Simulation summary

According to HSE12, cubic LaOH in F-43m, no. 216 has a calculated band gap of 5.2 eV.

According to HSE06, tetragonal Ta2Au2In in I4/mmm, no. 139 has a calculated band gap of 0.0 eV.

At the HSE03 level, BaAlGeF in P4/nmm shows a calculated band gap of 0.0 eV.

According to HSE06, monoclinic scandium tantalate in P2_1/c, no. 14 has a calculated band gap of 4.1 eV.

According to HSE06, La4Pt4SbAs3 in Imm2 has a calculated band gap of 0.0 eV.

At the LDA level, Mo2SiP in Pmn21 shows a calculated band gap of 0.0 eV.

According to BEEF-vdW, Ti2Pt in I4/mmm has a calculated band gap of 0.0 eV.

In experiments on CdO (rock-salt, Fm-3m), the band gap is 0.8 eV (298 K, indirect). According to LDA, tetragonal cadmium(II) oxide in P4_2/mnm, no. 136 has a calculated band gap of 0.0 eV.